## Ge2Si3C3 (space group #6), N-on-C substitution (site 1 of 3), substitution level 1/12
DFT-LDA results
remark: doubtful: it includes the strain energy of another functional's geometry
substitution energy E_sub: -0.41 eV

## ZrHfS3Se (space group Cm)
r²SCAN+D3(BJ) results
formation energy: -1.80 eV atom⁻¹

## NiCu3(110) surface (space group #123), film 7.1 angstroms in thickness
DFT (PBEsol) results
density of states within about 0.2 eV of the Fermi energy: 0.667 states/eV per atom

## CdHg6SeTe4S2 (space group #8)
DFT (PBEsol) results
bulk modulus: 47 GPa

## Pd2AuSn4 (space group R-3m), neutral Sn-on-Au antisite, 28-atom cell, from the pure elements
DFT (PBEsol) results
formation energy: 0.52 eV

## Sc3Pd7 (space group #12)
MACE-MPA-0 (machine-learned potential) results
formation energy: -0.88 eV atom⁻¹

## PdZn8 (space group I4/mmm), Li substituting for Zn (next to 2 Pd and 10 Zn), 1 in 24
HSE06 hybrid DFT results
density of states within about 0.4 eV of the Fermi energy: 0.201 states/eV per atom

## Mg3Y3CuZnGa (space group #143), neutral interstitial Ga, 27-atom supercell, elemental reference states
WC results
remark: doubtful: it includes the strain energy of another functional's geometry
formation energy: 0.18 eV

## MgAg2GeS4 (space group #31)
MACE-MPA-0 (machine-learned potential) results
formation energy: -0.54 eV atom⁻¹

## Mg2PdAu8 (space group C2/m), (001) surface, 18.6 Å film
DFT (PBEsol) results
surface energy γ: 1.30 J/m^2

## Na3LaCl6(11-20) surface (space group #148), film 14.0 angstroms in thickness
r²SCAN+D3(BJ) results
surface energy γ: 0.39 J/m^2

## RbAlSbH (space group #160), neutral missing Sb atom, 32-atom simulation cell
r²SCAN+D3(BJ)-ATM results
remark: doubtful: the moment doesn't fit the electron count, so bands are partly filled on this k-mesh
cell spin magnetic moment: 0.556 μB
maximum site-projected spin moment: 0.017 μB

## Ti2W2CN(100) surface (space group #119), film 8.4 angstroms in thickness
vdW-DF results
density of states within about 0.2 eV of the Fermi energy: 0.780 states/eV per atom

## Mn2CoO6 (space group P-31m)
r²SCAN+D3(BJ) results
computed VBM–CBM gap: 0.66 eV

## Co2AgAl (space group #156)
EAM (force field) results
isotropic shear modulus μ (Hill approximation): 45.35 GPa
isotropic Young's modulus in the Voigt–Reuss–Hill (VRH) scheme: 121.9 GPa
elastic stiffness coefficient c11: 197.5 GPa
elastic stiffness coefficient c12: 110.6 GPa
elastic stiffness coefficient c13: 88.87 GPa
elastic stiffness coefficient c33: 201.5 GPa

## Sr5Ag3 (space group #69), neutral missing Sr atom (4-fold site), 32-atom simulation cell
DFT (PBEsol) results
density of states within about 0.4 eV of the Fermi energy: 0.697 states/eV per atom

## Y4BiTe3 (space group #139), neutral antisite Bi on the Te sublattice (site 1 of 2), 40-atom simulation cell
r²SCAN+SOC results
remark: doubtful: the average over energy may be far from the value at the Fermi level itself, and can even change the other way
density of states within about 0.4 eV of the Fermi energy: 0.488 states/eV per atom

## CsLi2BiBr6(11-20) surface (space group #148), film 6.9 angstroms in thickness
HSE06 hybrid DFT results
computed VBM–CBM gap: 4.02 eV

## Ta4Ir (space group #87), Cu-on-Ir substitution, substitution level 1/5
DFT-LDA results
remark: doubtful: it includes the strain energy of another functional's geometry
substitution energy E_sub: 2.12 eV

## CoPd9Cu2 (space group P4/mmm)
r2SCAN meta-GGA results
remark: not the ground state
unit cell dimension a: 3.845 Å
unit-cell edge length c: 11.52 Å

## W2CrPdN (space group P4/mmm)
r2SCAN meta-GGA results
unit cell dimension a: 4.074 Å
unit-cell edge length c: 3.883 Å
calculated density: 13.92 g/cc
average distance from each atom to its closest neighbor: 2.154 Å
avg. distance from W to its 2 NNs: 2.037 Å

## PdAuBi6(11-20) surface (space group #148), film 10.5 angstroms in thickness
r²SCAN+SOC results
work function: 4.07 eV

## TiZn(101) surface (space group #123), film 4.5 angstroms in thickness
PET-MAD-S 1.6 (machine-learned potential) results
surface energy γ: 1.89 J/m^2

## TiGe(001) surface (space group #63), film 9.2 angstroms in thickness
vdW-DF2 results
computed VBM–CBM gap: 0.00 eV

## Mg2PdBi (space group P4/mmm), neutral Pd-on-Bi antisite, 32-atom cell
r2SCAN meta-GGA results
mean radial shift ⟨Δr⟩ of the defect's first neighbours (negative if inward): -0.172 Å
maximum host-atom displacement Δr_max: 0.518 Å

## Ba2Rh5Ge4 (space group #69), neutral missing Ge atom, 33-atom simulation cell
r²SCAN+SOC results
density of states within about 0.4 eV of the Fermi energy: 0.372 states/eV per atom

## Ti5Ru6Al (space group Immm), (001) surface, 12.9 Å film
PET-OMat-S (machine-learned potential) results
surface energy γ: 2.63 J/m^2

## ScBiSb2Se6, freestanding sheet
r2SCAN meta-GGA results
remark: doubtful
IP: 5.53 eV

## Nb2NiSi2 (space group #12)
DFT (PBEsol) results
density of states within about 0.4 eV of the Fermi energy: 0.349 states/eV per atom
isotropic shear modulus μ (Hill approximation): 134.1 GPa
isotropic Young's modulus in the Voigt–Reuss–Hill (VRH) scheme: 333.2 GPa
Poisson's ratio from the Hill-averaged bulk and shear moduli: 0.242
aggregate compressional wave velocity VP: 7.428 km/s
polycrystalline shear wave velocity: 4.331 km/s

## Pd12SnBiAs2 (space group #10)
DFT (PBEsol) results
formation energy: -0.29 eV atom⁻¹

## Sc5SbSe4(100) surface (space group #71), film 11.0 angstroms in thickness
HSE06 hybrid DFT results
work function: 3.19 eV

## MgZrIrAl (space group #216)
r2SCAN meta-GGA results
CBM effective mass: 1.25 m_0